Simulation summary

* orthorhombic Co5RuMoW (Amm2): r2SCAN electronic density of states near the Fermi level (within about 0.4 eV) 0.839 states/eV per atom